| Compound | Symmetry | Case | Method | Remark | Result |
|---|---|---|---|---|---|
| bare Ge(100), with buckled dimers (p(2×2)) | - | Mg atom (in C5H5Mg; bonded to 5 C, and to 2 Ge of the surface) of the adsorbed product of the step MgCp2 → Mg(C5H5)* + C5H5*, coverage 0.78 per nm² | PBEsol ΔSCF on r2SCAN+rVV10 geometries | not checked against measurements; the product may have lower forms | core-level Mg 2p3/2 binding-energy shift relative to Mg bonded to 10 C in gaseous MgCp2 -1.69 eV |
| gallium monoarsenide | - | Mg–H complex (Mg_Ga–H_i), charge -1, spin 1/2, about Cs symmetry, nucleus: As with 3 Ga at 2.41 to 2.42 Å, 1 H at 2.55 Å and 1 Mg at 2.55 Å, 2.55 Å from the atom with the most spin | HSE06 | this charge is never the stable one; not fully relaxed; the isotropic part lacks core polarization; in a test radical the isotropic part was over 25% off the all-electron value | ⁷⁵As A-tensor principal value closest to zero 137 MHz; intermediate-magnitude principal value of the ⁷⁵As hyperfine tensor 146 MHz; ⁷⁵As A-tensor principal value A_3 (ordered by increasing magnitude) 152 MHz |
| cubic yttrium sesquioxide | - | Ca–N complex (Ca_Y–N_O), charge +2, spin 1, on the Y site with 6 O at a mean 2.28 Å, about C1 symmetry, nucleus: Y with 6 O at 2.13 to 2.62 Å, 3.37 Å from the atom with the most spin | DD-PBE0 on HSE06 geometries | - | Voronoi spin population of the atom 0.006 electrons |
| P-4m2 phase of Si3Ge with arsenic substituted for 1.04% of its silicon atoms (3.8×10²⁰ dopants per cm³) | - | ordered alloy, periodic array of neutral dopants, site beside 2 Si and 2 Ge, at the undoped r2SCAN lattice, site symmetry mm2, no spin-orbit coupling | r2SCAN | the same calculation in HSE06 missed its lab check; another form is close in energy, and other methods may prefer it | theoretical host band gap change from the same number of free electrons alone (jellium countercharge, no dopant atoms) 0.000 eV |
| indium gallium zinc oxide | P2/m, No. 10 | N–Zn complex (N_O–Zn_Ga), with its cations ordered, on the O site with 2 Ga + 2 Zn neighbours at a mean 1.99 Å, net spin 2 μB at charge +2 and 1 μB at charge +1, in a metastable form at charge +2 | r2SCAN | one charge is never the lowest (negative U); such values missed their lab check | energy of the effective phonon mode at charge +2, 1D configuration coordinate for the +2/+1 transition 20 meV; reorganization energy in charge state +1, from the optimized geometry of charge state +2 1.21 eV; Huang–Rhys factor on the q = +1 potential energy surface, starting from the q = +2 structure 47; energy of the effective phonon mode at charge +1, 1D configuration coordinate for the +2/+1 transition 22 meV |
| reaction Ir(C2H4)2(Cp)* → Ir(cyclo[CCHCHCHCH])(C2H4)2* + H* on Ir(111) precovered with 5.6 NH per nm² | - | 1.61 nm² cell | harmonic transition-state theory on optB88-vdW//rev-vdW-DF2 | the same calculation in rev-vdW-DF2 missed its lab check on clean surfaces' barriers; the layer rearranges into a lower form than its reference; counts from the reactant's rearranged layer; the search may have missed a lower arrangement of the layer; may be too fast, as any rise to the separated fragments isn't counted | log10 of the forward rate constant in s⁻¹ at 200 °C 5.7; log10 of the forward rate constant in s⁻¹ at 300 °C 6.9; log10 of the forward rate constant in s⁻¹ at 400 °C 7.7 |
| oxidative attack of aqueous H2O2, together with HF, on the Si–Ge bond of the SiGe model cluster SiH(GeH3)(OH)-GeH3 | - | 3 further explicit waters, etchant at 1 mol/L, its parts already together, multistep oxidation | r2SCAN-D4/SMD//B3LYP-D4 | this method missed its lab check; the change with temperature is unreliable; ωB97M-V's barriers for Ge and SiGe are far above those from measured etch rates | log10 of the Eyring rate constant per bond (s⁻¹) at 80 °C and 1 M preassociated etchant 2.7 |
| SiH2Cl2 adsorbed on Ru/Si-terminated CsCl-type RuSi(110) precovered with 3.1 PF3 per nm² | - | 0.97 nm² cell | optB88-vdW//rev-vdW-DF2 | the same calculation in rev-vdW-DF2 missed its lab check on clean surfaces; it may split as it lands; an adsorbed state may be short-lived | change in adsorption energy relative to the clean surface (positive = weaker binding) 0.38 eV |
| (0001)-oriented wurtzite-type Al0.67Sc0.33N between Ru(0001) electrodes at zero bias | - | 8 cation planes thick, ordered alloy with zigzag chains of the rarer cation, hcp Ru strained to fit the film, abrupt single-domain model, with 1/3 N added for each outermost cation at its top interface, at the top electrode | PBEsol on r2SCAN+rVV10 geometries | the same calculation in r2SCAN+rVV10 missed its lab check; includes any change in the interface's bonding | n-type Schottky barrier for P away from the electrode relative to P toward it 0.04 eV |
| nickel monosilicide | Pnma, No. 62 | freestanding 1.28 nm (100) film, 20 atomic layers, both faces Si-terminated and cut 0.87 Å above the next Ni layer, with 5.4 Cl atoms/nm² adsorbed in an ordered layer on the top face, 300 K, current along [010], by projection on atomic spheres | r2SCAN | - | proportion of the total ballistic conductance G_bal in the chlorine adlayer 1.2 %; proportion of the total ballistic conductance G_bal in atomic plane 1 from the top (a plane of silicon) 1.6 %; proportion of the total ballistic conductance G_bal in atomic plane 2 from the top (a plane of nickel) 11.3 %; proportion of the total ballistic conductance G_bal in atomic plane 3 from the top (a plane of nickel) 6.8 %; proportion of the total ballistic conductance G_bal in atomic plane 4 from the top (a plane of silicon) 2.1 %; proportion of the total ballistic conductance G_bal in atomic plane 5 from the top (a plane of silicon) 1.7 % |
| aluminium nitride | - | Ge–Si complex (Ge_Al–Si_Al), charge +1, spin 1/2, about Cs symmetry, nucleus: N with 3 Al at 1.90 to 1.91 Å and 1 Ge at 1.93 Å, 1.93 Å from the atom with the most spin, mean of 2 alike | DD-PBE0 on HSE06 geometries | this charge is never the stable one | isotropic part of the nitrogen-14 hyperfine tensor 28.4 MHz; ¹⁴N anisotropic hyperfine constant b (A∥ = a + 2b) 2.67 MHz; quadrupolar coupling constant C_Q for nitrogen-14 1.71 MHz; Voronoi spin population of the atom 0.058 electrons |
| AlCl2I* → AlCl2* + I* on η2-CuAl(001) (Al/Cu-terminated, axis convention b < c < a) | - | - | rev-vdW-DF2 | - | TS Al···I distance (bond cleavage) 3.92 Å; ν‡ (magnitude of the imaginary frequency, fixed slab) 25 1/cm; net adsorbate charge at the transition state from Bader analysis -0.59 e; zero-point energy correction to the forward activation energy -0.02 eV |
| trinickel aluminide | Pm-3m, No. 221 | bound Br–vacancy pair, with the vacancy on the Ni site,, Br next to 8 Ni and 4 Al | r2SCAN+rVV10 on rescaled r2SCAN geometries | not checked against measurements; run without spin, though r2SCAN would give the crystal moments; the small cell strains the interstitial, raising its energy | binding energy of interstitial bromine to the vacancy excluding ZPE (positive for attraction) 4.79 eV; zero-point-corrected vacancy binding energy E_bind of interstitial Br (ZPE from r2SCAN, positive when binding is favorable) 4.82 eV |
| zinc monoxide | - | In–N complex (In_Zn–N_O), charge +1, spin 1/2, about C1 symmetry | DD-PBE0 on HSE06 geometries | - | total spin population on the In atoms 0.00 electrons; total spin population on the N atoms 0.69 electrons; total spin population on the O atoms 0.20 electrons; total spin population on the Zn atoms 0.11 electrons |
| gaseous Ga(OH)(Me-amd)2⁺ | - | doublet, cation of: bis(N,N'-dimethylacetamidinato)(hydroxo)gallium | ωB97X-D3(BJ) | - | ∠(N–Ga–O)_max 134 ° |
| N at the Σ19 (331)[1-10] symmetric tilt grain boundary in fcc Cu | - | 0.9 solute atoms per nm² | r2SCAN | this method missed its lab check | E_seg at the most stable site (reference: most stable site in bulk Cu, negative = bound) -0.70 eV |